DFT results

Within DD-RSH-CAM, Te-site P in cubic Mg3CdTe4 in P-43m (an ordered alloy) is found to have a distance from the P atom to its nearest neighbour, Te (charge +3) of 2.48 Å, a displacement of the P atom from the lattice site (charge +3) of 0.77 Å, a distance from the P atom to its nearest neighbour, Mg (charge +1) of 2.48 Å and a displacement of the P atom from the lattice site (charge +1) of 0.99 Å.